First-principles data

FrLiHgTeSe in C2221; r2SCAN+D3(BJ) (remark: doubtful: it includes the strain energy of another functional's geometry); energy of mixing from FrLiHgSe2 and FrLiHgTe2 in the I-4m2 structure 9.641 meV/atom
Fr2Li2Hg2Te3Se in C2; r2SCAN+D3(BJ) (remark: doubtful: it includes the strain energy of another functional's geometry); energy of mixing from FrLiHgSe2 and FrLiHgTe2 in the I-4m2 structure 6.532 meV/atom